First-principles data

Ge5Si2C in #6, Al replacing Ge (Al_Ge) (site 4 of 5), doped with 5% aluminum by r²SCAN -> D(E) averaged from about 0.4 eV below to about 0.4 eV above EF 0.135 states/eV per atom